First-principles data

* Ni2PdSn [Cmcm]: LDA density of states N(E) averaged over approximately EF ± 0.2 eV 0.518 states/eV per atom
* PbGe2SSe2 [P-3m1]: PBEsol density of states N(E) averaged over approximately EF ± 0.2 eV 0.011 states/eV per atom, Voigt–Reuss–Hill shear modulus 41.09 GPa, Young's modulus (Voigt–Reuss–Hill average) 101.1 GPa, stiffness matrix element C11 111.5 GPa, stiffness matrix element C12 25.10 GPa, stiffness matrix element C13 46.62 GPa
* MoVNb2 [Fm-3m]: LDA density of states N(E) averaged over approximately EF ± 0.2 eV 1.270 states/eV per atom, average Fermi velocity 4.859 10⁵ m/s
* OsSi2 [Fm-3m]: LDA density of states N(E) averaged over approximately EF ± 0.2 eV 0.650 states/eV per atom, average Fermi velocity 6.241 10⁵ m/s